Al3Hf [I4/mmm], free-standing 0.77 nm diameter [001] nanowire, D022 structure, 24 atoms per repeat, as Al18Hf6, 300 K, current along the wire
functional: RPBE on rescaled r2SCAN geometries
remark: not checked against measurements; partly reconstructed from the ideal cut; functionals differ widely on its moments; its moments gain little, and may vanish with more k-points; very sensitive to the Fermi level
ballistic conductance (Fermi level shifted by -0.2 eV): 1.89 G₀
ballistic conductance (Fermi level shifted by -0.1 eV): 2.04 G₀
ballistic conductance (Fermi level shifted by +0.1 eV): 1.13 G₀
ballistic conductance (Fermi level shifted by +0.2 eV): 1.25 G₀

AuAl2 [Fm-3m], free-standing 0.77 nm diameter [110] nanowire, 11 atoms per repeat, as Al7Au4, 300 K, current along the wire
functional: PBEsol on rescaled r2SCAN geometries
remark: not checked against measurements
ballistic conductance (Fermi level shifted by -0.2 eV): 4.28 G₀
ballistic conductance (Fermi level shifted by -0.1 eV): 4.68 G₀
ballistic conductance (Fermi level shifted by +0.1 eV): 4.86 G₀
ballistic conductance (Fermi level shifted by +0.2 eV): 6.41 G₀

cobalt metal (Co) [#225], suspended 1 nm diameter [100]-oriented nanowire, 26-atom repeat unit, axial transport at 300 K
functional: RPBE on rescaled PBEsol geometries
remark: not checked against measurements; a lower magnetic state may have been missed
ballistic conductance (Fermi level shifted by -0.2 eV): 13.2 G₀
ballistic conductance (Fermi level shifted by -0.1 eV): 13.1 G₀
ballistic conductance (Fermi level shifted by +0.1 eV): 12.0 G₀
ballistic conductance (Fermi level shifted by +0.2 eV): 11.2 G₀